First-principles data

Zr substituting for Ta in amorphous Ta4N (averaged over the different sites) was studied in RPBE on r²SCAN geometries (remark: not checked against measurements; a learned potential made the glass; only 1 site gave a value; sites were chosen for an easy hop of the host's atom), where its energy barrier for hopping into an adjacent Ta vacancy equals 0.77 eV and its Ea(vacancy hop) − Ea(Ta self-hop), from barrier difference minus vacancy binding equals -0.98 eV.